When Al4 Ge1 Pt3 Y2 in P-4m2, #115 is calculated with DFT-r2SCAN, the nearest-neighbour Pt–Al distance is 2.40 Å, the nearest-neighbour Al–Ge distance is 2.55 Å and the nearest-neighbour Y–Al distance is 3.20 Å. We ran r2SCAN+rVV10 on AgMnTe2 in P21/m and found that its g(E_F) is 0.39 per eV per atom.